First-principles data

At the DFT-r2SCAN level, PuCuAsO [P4/nmm] shows a mean atomic volume of 16.0 Å^3/atom.
At the DFT-r2SCAN level, Pd8In2Se [Immm] shows a mean atomic volume of 16.4 Å^3/atom.